BaI2·H2O (Pnma): calculated and measured properties

### Formation energy
| source | value | notes |
|---|---|---|
| r2SCAN+rVV10 | -1.626 eV/atom | calculated |
| r²SCAN | -1.607 eV/atom | calculated |
| measured | -219.8 kcal/mol for BaI2(H2O), or -1.589 eV/atom | formation enthalpy, 298 K |
| measured | -219.7 kcal/mol for BaI2(H2O), or -1.588 eV/atom | formation enthalpy, 298 K |